DFT results

- orthorhombic Ca2 H7 Y1 (space group Imm2): r2SCANh magnetic moment 0.00 μ_B/atom
- La2AgHg3 (space group P6/mmm): r2SCAN atomic volume 26.0 Å3/atom
- Pa4U (space group C2/m): r2SCAN atomic volume 23.9 Å3/atom
- Th5As6Br2 (space group C2): r2SCAN+rVV10 density 8.24 g/cc, energy relative to the most stable decomposition products 191 meV atom⁻¹, atomisation energy per atom 5.54 eV atom⁻¹, density of states at the Fermi level 0.02 per eV per atom
- trigonal beryllium silicon nitride (BeSiN₂) (space group P3̄m1): r2SCAN+rVV10 shear elastic modulus 92.6 GPa, E 223 GPa
- La2Ni2O5 (space group P4/mmm): r2SCAN+U atomic volume 12.4 Å3/atom
- orthorhombic As1 Ni1 Sc1 (space group Pnma): r2SCAN shear elastic modulus 76 GPa, E 193 GPa
- rhombohedral Ga2 S1 Se1 (space group R3m): HSE06 theoretical energy band gap 2.19 eV
- trigonal S4 Sn1 Sr2 Tl2 (space group P3̄m1): HSE06 theoretical minimum direct band gap 1.98 eV
- monoclinic Cs2 S4 Zn3 (space group P2/c): HSE06 atomic volume 26.3 Å3/atom
- tetragonal Ce1 Mg4 N4 (space group I4/m): PBE density 4.17 g/cc, atomisation energy per atom 4.29 eV atom⁻¹
- rhombohedral B2 O6 Pb1 Zr1 (space group R3̄): r2SCAN E_form -2.70 eV atom⁻¹